Calculated properties

r2SCAN predicts that an O atom (bonded to 1 In and 3 Zn at 1.93 to 2.21 Å) in InGaZnO₄ in a low-density amorphous state at 5.24 g/cm³ (defect-free, quenched sample 1) (remark: such values missed their lab check; a learned potential made the glass) has a C_Q(¹⁷O) of 1.98 MHz and a η_Q of 0.56.